PBEsol ΔSCF on HSE06 geometries predicts that a Zn atom (bonded to 2 O at 1.91 to 1.93 Å and 1 N at 1.92 Å; bonded to the added N; 1.0 Å into the amorphous InGaZnO4 from the interface) at an O vacancy with 2 N in place of 2 O beside it (charge 0; 2.6 Å into the amorphous InGaZnO4 from the interface) in a stack of a-SiO2/a-InGaZnO4 stack (model 2) (remark: atoms' shifts narrowly missed their lab check; one small model of the interface; includes a wider rearrangement of the stack; atoms move off their sites) has a core-level Zn 2p binding-energy shift (relative to the same atom without the defect) of -0.33 eV, an initial-state part of the Zn 2p shift (relative to the same atom without the defect) of -0.06 eV and a final-state (screening) part of the Zn 2p shift (relative to the same atom without the defect) of -0.27 eV. LAK ΔSCF on r2SCAN geometries gives a Zn atom (neighbours O at 1.90, 2.00, 2.01 and 2.08 Å; nearest metal Ga at 2.79 Å; 2.09 Å from the defect) at an O vacancy (charge +2; the missing O was bonded to 1 In and 2 Zn; nearest metals Zn at 2.0 Å, In at 2.0 Å, Zn at 2.1 Å, Ga at 3.5 Å and In at 3.7 Å) in non-crystalline In–Ga–Zn oxide with [In]:[Ga]:[Zn] = 1:2:1 (remark: not checked against measurements; a learned potential made the glass; includes a lasting rearrangement of the glass; without the cell's charged background, about 0.2 eV higher per unit of positive charge) a core-level Zn 2p binding-energy shift (relative to its element's mean in the defect-free film) of 0.90 eV. r2SCAN ΔSCF predicts that a Zn atom (neighbours O at 1.88, 1.89 and 1.93 Å; nearest metal Zn at 2.64 Å; 2.19 Å from the defect) at an O vacancy (charge +2; the missing O was bonded to 1 Ga and 2 Zn; nearest metals Zn at 2.2 Å, Zn at 2.3 Å, Ga at 2.7 Å, Ga at 3.1 Å and Zn at 3.3 Å) in amorphous GaZnO_x (Ga/Zn = 1/5) (remark: not checked against measurements; a learned potential made the glass; includes a lasting rearrangement of the glass; without the cell's charged background, about 0.2 eV higher per unit of positive charge) has a core-level Zn 2p binding-energy shift (relative to its element's mean in the defect-free film) of 0.90 eV. HSE06 ΔSCF on r2SCAN geometries predicts that a Zn atom (with a share of the trapped electrons; neighbours O at 1.96, 2.02 and 2.04 Å; nearest metal In at 2.55 Å; 2.52 Å from the defect) at an O vacancy holding one H (charge -1; as H on metal; the missing O was bonded to 4 Zn; nearest metals Zn at 1.9 Å, Zn at 1.9 Å, Zn at 2.0 Å, Zn at 2.5 Å and In at 3.0 Å) in amorphous In-Zn oxide (In:Zn = 1:5) (remark: not checked against measurements; a learned potential made the glass; it may ionize in a larger cell; metals trap two of the electrons, and in HSE06 such forms are almost never as stable as charge +1; without the cell's charged background, about 0.2 eV higher per unit of positive charge) has a core-level Zn 2p binding-energy shift (relative to its element's mean in the defect-free film) of 0.14 eV. r2SCAN ΔSCF predicts that a Zn atom (neighbours O at 1.97, 2.09, 2.12 and 2.21 Å; H at 1.64 Å; nearest metal In at 2.79 Å; 1.64 Å from the defect) at interstitial H (charge -1; as H on metal; nearest metals Zn at 1.6 Å, In at 1.9 Å, Ga at 2.8 Å, In at 2.9 Å and Ga at 3.0 Å) in amorphous In-Ga-Zn oxide (In:Ga:Zn = 4:1:1) (remark: not checked against measurements; a learned potential made the glass; usually not the lowest form at this charge; includes a lasting rearrangement of the glass; without the cell's charged background, about 0.2 eV higher per unit of positive charge) has a core-level Zn 2p binding-energy shift (relative to its element's mean in the defect-free film) of 0.28 eV. LAK ΔSCF on r2SCAN geometries predicts that a Zn atom (neighbours O at 1.83, 1.88 and 1.94 Å; nearest metal Zn at 2.87 Å) in amorphous Ga-Zn oxide (Ga:Zn = 1:2) (defect-free, quenched sample 4) (remark: not checked against measurements; a learned potential made the glass) has a core-level Zn 2p binding-energy shift (relative to its element's mean in the defect-free film) of 0.33 eV. LAK ΔSCF on r2SCAN geometries gives a Zn atom (neighbours O at 1.85, 1.87 and 2.02 Å; nearest metal Zn at 2.75 Å; 2.18 Å from the defect) at an O vacancy (charge +2; the missing O was bonded to 3 Zn; nearest metals Zn at 2.1 Å, Zn at 2.2 Å, Zn at 2.8 Å, Zn at 2.8 Å and Zn at 3.2 Å) in amorphous In-Zn oxide (In:Zn = 1:2) (remark: not checked against measurements; a learned potential made the glass; without the cell's charged background, about 0.2 eV higher per unit of positive charge) a core-level Zn 2p binding-energy shift (relative to its element's mean in the defect-free film) of 1.26 eV. r2SCAN ΔSCF predicts that a sodium dopant on a zinc site in zinc-blende ZnS (F-43m, cubic) (charge -1, atom: Zn with 4 S at 2.28 to 2.35 Å, 3.8 Å from the defect) (remark: such values missed their lab check, which had only other elements) has a core-level Zn 2p binding-energy shift (relative to the perfect crystal) of -0.46 eV, an initial-state part of the Zn 2p shift (relative to the perfect crystal) of -0.45 eV and a final-state (screening) part of the Zn 2p shift (relative to the perfect crystal) of -0.01 eV. LAK ΔSCF on r2SCAN geometries gives a Zn atom (with a share of the trapped electrons; neighbours O at 2.00, 2.05 and 2.08 Å; nearest metal Ga at 2.42 Å; 2.46 Å from the defect) at interstitial H (charge -1; as a hydroxyl; nearest metals Zn at 2.5 Å, In at 2.6 Å, In at 2.7 Å, In at 2.7 Å and In at 2.7 Å) in amorphous InGaZnO4 (cooled at 3 K/ps) (remark: not checked against measurements; a learned potential made the glass; metals trap two of the electrons, and in HSE06 such forms are almost never as stable as charge +1; includes a lasting rearrangement of the glass; without the cell's charged background, about 0.2 eV higher per unit of positive charge) a core-level Zn 2p binding-energy shift (relative to its element's mean in the defect-free film) of -0.25 eV. HSE06 ΔSCF on r2SCAN geometries predicts that a Zn atom (neighbours O at 1.92, 1.96 and 2.05 Å; H at 1.83 Å; nearest metal Ga at 2.61 Å; 1.83 Å from the defect) at an O vacancy holding one H (charge -1; as H on metal; the missing O was bonded to 1 In, 1 Ga and 2 Zn; nearest metals Zn at 1.9 Å, Zn at 2.0 Å, Ga at 2.2 Å, In at 2.2 Å and Ga at 3.4 Å) in non-crystalline In–Ga–Zn oxide with [In]:[Ga]:[Zn] = 1:4:1 (remark: not checked against measurements; a learned potential made the glass; metals trap two of the electrons, and in HSE06 such forms are almost never as stable as charge +1; includes a lasting rearrangement of the glass; without the cell's charged background, about 0.2 eV higher per unit of positive charge) has a core-level Zn 2p binding-energy shift (relative to its element's mean in the defect-free film) of 0.23 eV. LAK ΔSCF on r2SCAN geometries predicts that a Zn atom (neighbours O at 1.94, 2.02 and 2.10 Å; H at 1.63 Å; nearest metal Ga at 2.86 Å; 1.63 Å from the defect) at an O vacancy holding two H (charge +2; as one H on metal and a hydroxyl; the missing O was bonded to 2 Ga and 2 Zn; nearest metals Ga at 1.9 Å, Zn at 1.9 Å, Ga at 2.4 Å, Zn at 2.5 Å and Zn at 3.3 Å) in amorphous Ga-Zn oxide (Ga:Zn = 2:1) (remark: not checked against measurements; a learned potential made the glass; without the cell's charged background, about 0.2 eV higher per unit of positive charge) has a core-level Zn 2p binding-energy shift (relative to its element's mean in the defect-free film) of 0.57 eV. r2SCAN ΔSCF gives a Zn atom (neighbours O at 1.90, 1.93, 1.95 and 1.98 Å; nearest metal Zn at 2.87 Å) in non-crystalline In–Ga–Zn oxide with [In]:[Ga]:[Zn] = 2:1:3 (pristine, quenched model 7) (remark: not checked against measurements; a learned potential made the glass) a core-level Zn 2p binding-energy shift (relative to its element's mean in the defect-free film) of -0.01 eV. r2SCAN ΔSCF gives a Zn atom (neighbours O at 1.85, 1.93 and 2.28 Å; H at 1.64 Å; nearest metal Zn at 2.63 Å; 1.64 Å from the defect) at an O vacancy holding one H (charge -1; as H on metal; the missing O was bonded to 1 In, 1 Ga and 2 Zn; nearest metals Zn at 1.8 Å, Zn at 1.9 Å, Ga at 2.1 Å, In at 2.4 Å and In at 3.4 Å) in non-crystalline In–Ga–Zn oxide with [In]:[Ga]:[Zn] = 2:3:1 (remark: not checked against measurements; a learned potential made the glass; metals trap two of the electrons, and in HSE06 such forms are almost never as stable as charge +1; without the cell's charged background, about 0.2 eV higher per unit of positive charge) a core-level Zn 2p binding-energy shift (relative to its element's mean in the defect-free film) of 0.31 eV. PBEsol ΔSCF on r2SCAN geometries gives a silicon dopant on a gallium site next to a zinc dopant on a gallium site in GaAs (gallium arsenide) (charge 0, atom: Zn with 4 As at 2.43 to 2.48 Å, part of the defect) (remark: such values missed their lab check, which had only other elements; one k-point can split like atoms by about 0.3 eV) a core-level Zn 2p binding-energy shift (relative to Zn on Ga's site at charge -1) of 0.27 eV. LAK ΔSCF on r2SCAN geometries predicts that a Zn atom (neighbours O at 1.97, 1.98 and 2.00 Å; H at 1.61 Å; nearest metal Zn at 2.82 Å; 1.61 Å from the defect) at an O vacancy holding one H (charge +1; as H on metal; the missing O was bonded to 1 In and 3 Zn; nearest metals Zn at 1.7 Å, Zn at 2.2 Å, In at 2.2 Å, Zn at 2.5 Å and Zn at 3.2 Å) in amorphous InZnO_x (In/Zn = 1/3) (remark: not checked against measurements; a learned potential made the glass; without the cell's charged background, about 0.2 eV higher per unit of positive charge) has a core-level Zn 2p binding-energy shift (relative to its element's mean in the defect-free film) of 0.59 eV. HSE06 ΔSCF gives a Zn atom (bonded to 5 O at 1.89 to 2.25 Å; 3.0 Å from the defect's centre; 1.1 Å into the amorphous In3GaZn2O8 from the interface) at an O vacancy with added NH (charge +6; 0.7 Å into the amorphous In3GaZn2O8 from the interface) in a stack of amorphous In3GaZn2O8 with an amorphous HfO2 overlayer (remark: atoms' shifts narrowly missed their lab check; one small model of the interface; includes a wider rearrangement of the stack; atoms move off their sites; the passivant doesn't stay bonded at the defect; a lower structure may be missing) a core-level Zn 2p binding-energy shift (relative to the mean line inside the amorphous In3GaZn2O8 without the defect) of 1.40 eV.